Bi3SbTe6 in Pm
functional: r2SCAN+D3(BJ)
mh* (harmonic average over directions): 0.155 mₑ

Y2ScAlN4 in Cm
functional: r2SCAN
mh* (harmonic average over directions): 0.693 mₑ

K5Ba2Sb3 in I4/mmm
functional: PBEsol
remark: doubtful
mh* (harmonic average over directions): 0.551 mₑ

MgZnGe2O4 in Pm
functional: PBEsol
remark: doubtful
mh* (harmonic average over directions): 4.800 mₑ